DFT results

| compound | space group | method | result |
|---|---|---|---|
| BaSrZn₂In₂ | #164 | r2SCAN meta-GGA | bare Drude plasma energy 3.24 eV; lowest principal unscreened plasma frequency 3.13 eV; lowest plasmon energy ħω_pl 10.49 eV; plasmonic FOM (−Re ε/Im ε) at 633 nm 0.57; percentage of solar radiation absorbed by an opaque slab 44 %; luminous transmittance T_lum for a 10 nm thin film 37 % |
| SrAg₄Sb₂ | #166 | r2SCAN meta-GGA | 400–700 nm absorption cross section per volume of a sphere in water in the small-particle limit 12 μm²/μm³; 700–1350 nm absorption cross section per volume of a sphere in water in the small-particle limit 1.6 μm²/μm³ |
| Mn₂VF₆ | #136 | r²SCAN with spin–orbit coupling | magnetocrystalline anisotropy constant 0.28 MJ/m³; magnetocrystalline anisotropy (MCA) 0.067 meV per magnetic atom |
| Mn₄Si₇ | #116 | r2SCAN meta-GGA | effective mass of conduction electrons within the a–b plane 4.5 m_0; electron m* (∥ c) 32 m_0 |
| CuNi2SeS2 | Cmc21 | r2SCAN meta-GGA | mean Cu Bader volume 13.4 Å3; mean Ni Bader volume 12.5 Å3; mean Se Bader volume 24.6 Å3; mean S Bader volume 21.3 Å3 |
| Li₃Pa₃USe₈ | #166 | r2SCAN meta-GGA | Pa magnetic moment 1.27 Bohr magnetons; U magnetic moment 2.52 Bohr magnetons |
| CsNaIn₂I₄ | #10 | r²SCAN+rVV10 | mean Cs Bader volume 38.5 Å3; mean Na Bader volume 11.8 Å3; mean In Bader volume 34.0 Å3; mean I Bader volume 56.9 Å3 |
| SrYSe2 | R-3m | r²SCAN+rVV10 | Im ε_inter at ħω = 0.5 eV 0.88; Im ε_inter at ħω = 0.75 eV 1.1; Im ε_inter at ħω = 1 eV 8.2; Im ε_inter at ħω = 1.25 eV 3.1; Im ε_inter at ħω = 1.5 eV 1.7; Im ε_inter at ħω = 2 eV 1.1 |
| Sc₃PtAl₃Si₂ | #189 | r2SCAN meta-GGA | NN Al–Si separation 2.56 Å; NN Pt–Al separation 2.59 Å; NN Sc–Pt separation 2.78 Å |
| CuAsTe | C2/m | r2SCAN meta-GGA | Bader partial charge averaged over Cu sites 0.23 e; Bader partial charge averaged over As sites -0.06 e; Bader partial charge averaged over Te sites -0.17 e |
| MnRhSb6 | C2/m | r²SCAN+rVV10 | calculated E_gap 0.00 eV |
| Ca₂Rh | #139 | r²SCAN+rVV10 | mean Ca Bader volume 18.6 Å3; mean Rh Bader volume 42.3 Å3 |